crystal; space group; system; functional; length of the H–Hf bond at the defect center in a supercell of 96 lattice sites with single-k-point sampling [Å]
ordered Hf0.5Zr0.5O2; Pc; H–La defect pair (H_i–La_Zr), polar orthorhombic phase, Hf and Zr in alternate (001) planes, charge -2, C1 symmetry; HSE06 at r²SCAN's lattice; 2.052